DFT results

crystal, symmetry, case, functional, closest Hf···Hf contact [angstrom], d_min(Hf–Si) [angstrom], closest Si···Si contact [angstrom]
hafnium disilicide (HfSi2), Cmcm, "randomly located silicon vacancy defects (V_Si), 5.9 per 100 lattice sites, or 9% of the Si sites", DFT (PBEsol), 3.37, 2.60, 2.34